Within LDA, the (010) ordered Mg₀.₅Cd₀.₅Se surface in Cm (8.5 Å slab) (remark: doubtful: it includes the strain energy of another functional's geometry) is found to have a surface energy of 0.54 J/m².
A neutral C interstitial in Ti4CuSe8 in I-4m2 (26-atom cell) was studied in PBEsol, where its density of states within about 0.4 eV of the Fermi level equals 0.355 states/eV per atom.
Within r²SCAN, the (100) surface of ErMn2Ge2 in I4/mmm (5.8 Å film) (remark: doubtful: the cell isn't fully relaxed) is found to have a work function of 4.00 eV.
The (010) surface of NbCoP in Pnma (5.4 Å film) was studied in vdW-DF-cx, where its work function equals 4.16 eV.